Measurements on PtCu (R-3m) find a = 2.7, c = 12.9 Å (L1_1 (rhombohedral, ordered)). Measurements on PtCu (hongshiite, R-3m) find a density of 15.75 g/cm³. According to DFT (PBEsol), L11 PtCu (R-3m, #166) has a cell length a of 2.701 angstrom, a lattice parameter c of 12.73 angstrom, a ρ_calc of 16.02 g/cc and an average distance from each atom to its closest neighbor of 2.634 angstrom.
According to DFT (r2SCAN), In3As2Sb (P1, #1) (+2.25% equibiaxial strain in (010)) has a cell length a of 4.365 angstrom, a lattice parameter b of 7.845 angstrom, a lattice parameter c of 11.96 angstrom, a ρ_calc of 5.390 g/cc, an average distance from each atom to its closest neighbor of 2.706 angstrom and a shortest In–neighbor distance in the first coordination shell of 2.676 angstrom.